Calculated properties

r²SCAN+rVV10 gives Cs2Al2O3(O2) (C2/m) a magnetic moment of 0.00 μB per atom.